Calculated properties

face-centered cubic Au (111) on an orthorhombic NdRhO3 (100) substrate | r²SCAN+rVV10 with HSE06 band edges (remark: this method failed a lab check: a barrier's change between two metals on one substrate; 4f levels left out) | ΦBn: 1.22 eV | ΦBp: 1.04 eV
α-Co2Si (001) on an orthorhombic Rb2PtS2 (001) substrate | r²SCAN+rVV10 with HSE06 band edges (remark: this method failed a lab check: a barrier's change between two metals on one substrate) | ΦBn: 1.92 eV | ΦBp: 0.485 eV
3C-Ag (110) on a cubic CsAu (110) substrate | r²SCAN+rVV10 with HSE06 band edges (remark: this method failed a lab check: a barrier's change between two metals on one substrate) | ΦBn: 0.225 eV | ΦBp: 0.845 eV
hexagonal Mg (0001) on an α-BaCu2Se2 (101) substrate | r²SCAN+rVV10 with HSE06 band edges (remark: this method failed a lab check: a barrier's change between two metals on one substrate) | ΦBn: 0.547 eV | ΦBp: 1.14 eV
Ir contact to CdS (0001) | r²SCAN with HSE06 band edges (remark: this method failed a lab check: a barrier's change between two contacts on one III–V crystal; this method failed a lab check: a barrier's change between two nitrides or other such compounds on Si or Ge) | ΦBn: -0.618 eV | ΦBp: 2.78 eV
face-centered cubic Pt (110) on a cubic MgAl2O4 (110) substrate | r²SCAN+rVV10 with HSE06 band edges (remark: this method failed a lab check: a barrier's change between two metals on one substrate) | ΦBn: 4.21 eV | ΦBp: 3.06 eV
Eu contact to Si (001) | r²SCAN with HSE06 band edges | ΦBn: 0.136 eV | ΦBp: 0.983 eV
rock-salt NbN (100) on an orthorhombic YCuS2 (100) substrate | r²SCAN+rVV10 with HSE06 band edges (remark: this method failed a lab check: a barrier's change between two metals on one substrate) | ΦBn: 0.676 eV | ΦBp: 1.98 eV
P-3m1 Sc2C(0001) on P21/c As2Se3(010) | r²SCAN+rVV10 with HSE06 band edges (remark: this method failed a lab check: a barrier's change between two metals on one substrate) | ΦBn: 0.936 eV | ΦBp: 1.03 eV
hexagonal C (0001) on a tetragonal BaTiO3 (100) substrate, lattice match 2 | r²SCAN+rVV10 with HSE06 band edges (remark: this method failed a lab check: a barrier's change between two metals on one substrate) | ΦBn: 2.62 eV | ΦBp: 0.661 eV
monolayer PtTe2 on Pt(100) | r²SCAN+rVV10 with HSE06 band edges (remark: the sheet didn't stay whole; this method failed a lab check: a barrier's change between two contacts, against spectra) | ΦBn: 1.00 eV | ΦBp: -0.351 eV
CrSi2-type TaGe2 (0001) on an orthorhombic As2O5 (101) substrate | r²SCAN+rVV10 with HSE06 band edges (remark: this method failed a lab check: a barrier's change between two metals on one substrate) | ΦBn: 0.295 eV | ΦBp: 3.49 eV